- BiPd₄Pt₄ [#139], (100)-oriented surface, d_slab = 12.7 Å: HISS workfunction 4.77 eV
- Ca3Mg2In3 [Immm], (010) surface, 9.8 Å film: r²SCAN workfunction 3.20 eV
- PtIrLa₃ [#12], (001)-oriented surface, d_slab = 9.4 Å: r2SCAN+SOC workfunction 2.59 eV
- ZnMn₂C [#166], (112̄0)-oriented surface, d_slab = 4.2 Å: HISS (remark: doubtful) workfunction 3.73 eV
- Ti4MnIr, (110) film, about 8 Å thick, with Cu for the outermost Ir: r²SCAN workfunction 4.24 eV
- Al₅Ga [#187], (112̄0)-oriented surface, d_slab = 5.7 Å: GGA-PBEsol workfunction 4.04 eV
- Ru5Pt2 [Immm], (010) surface, 9.5 Å film: vdW-DF workfunction 4.82 eV
- Ni₂Si (dinickel silicide), (100) film, thickness ~8 Å, Pt replacing the outermost Ni atoms: SCAN+rVV10 workfunction 5.23 eV
- Nb₅Ta₂ [#166], (101̄1)-oriented surface, d_slab = 7.9 Å: HSE workfunction 3.79 eV
- MnNb₈ [#139], (100)-oriented surface, d_slab = 4.8 Å: r²SCAN workfunction 3.67 eV
- TiSi (titanium monosilicide), (010) film, thickness ~8 Å, Hf replacing the outermost Ti atoms: GGA-PBEsol workfunction 3.61 eV
- ScLaC [#59], (010)-oriented surface, d_slab = 9.2 Å: vdW-DF3-opt1 workfunction 2.93 eV